Within r2SCAN, V2TaAg2Se6 (C2/m) is found to have an electron mass (at 7° from the normal to the bc plane) of 1.9 m_e, an electron mass (along b) of 3.2 m_e and an electron mass (at 7° from c) of 6.3 m_e.
Within r2SCAN, SnAg2CaS4 (I222) is found to have an electron mass (along a) of 0.25 m_e, an electron mass (along c) of 0.43 m_e and an electron mass (along b) of 0.49 m_e.
C17H22N2O2 (P1) was studied in r2SCAN+rVV10, where its electron mass (at 15° from a) equals 0.97 m_e and its electron mass (at 15° from the normal to the ac plane) equals 1.8 m_e.
Within r2SCAN, Ac2O6S (C2/c) is found to have an electron mass (at 6° from the normal to the bc plane) of 0.44 m_e, an electron mass (at 6° from c) of 0.47 m_e and an electron mass (along b) of 0.51 m_e.
NaYSiO4 (Pnma) was studied in r2SCAN, where its electron mass (along c) equals 0.54 m_e, its electron mass (along b) equals 0.54 m_e and its electron mass (along a) equals 0.55 m_e.
Within r2SCAN+rVV10, NpGaRb2Cl6 (P-1) is found to have an electron mass (at 15° from [101]) of 47 m_e.
HgGdCsSe3 (Cmcm) was studied in r2SCAN+rVV10, where its electron mass (along a) equals 0.26 m_e, its electron mass (along c) equals 0.26 m_e and its electron mass (along b) equals 0.50 m_e.
C26H42Cl4N4O (P1) was studied in r2SCAN+rVV10, where its electron mass (at 2° from c) equals 20 m_e.